Mg2Al2Se3Te2 (P-3m1) by r2SCAN+D4 -> mean atomic volume 26.0 Å³/atom
Ag4Hg2Sn2Se7S (Pm) by PBEsol -> mean atomic volume 26.9 Å³/atom
orthorhombic GaHg$_{2}$AgSe$_{2}$S$_{2}$ (Fmm2) by HSE06 -> mean atomic volume 25.5 Å³/atom
orthorhombic NiMoB$_{2}$ (Pnma) by r2SCAN -> mean atomic volume 9.2 Å³/atom
monoclinic CuClI (C2/m) by rev-vdW-DF2 -> mean atomic volume 25.9 Å³/atom
tetragonal Pd$_{4}$CoFe (P4/mmm) by PET-OMat-S (machine-learned potential) -> mean atomic volume 14.2 Å³/atom
monoclinic Ni$_{3}$TlO$_{6}$ (C2/m) by r2SCAN -> mean atomic volume 13.3 Å³/atom
rhombohedral GaNiRh$_{2}$Sc$_{4}$ (R$\bar{3}$m) by PBEsol -> mean atomic volume 16.5 Å³/atom